Calculated properties

crystal & symmetry & system & functional & cubic forces at classical thermal displacements percent of harmonic & four phonon percent of heat carrying phonons scattering & tunnelling percent of conductivity \\
\hline
CuCrTeO6 & P42nm & at 600 K & DFT (r2SCAN) & 22 & 11 & 10 \\
As4Si2Sr3 & C2/c & evaluated at temperature T = 300 K & r2SCAN+rVV10 & 19 & 8 & 6 \\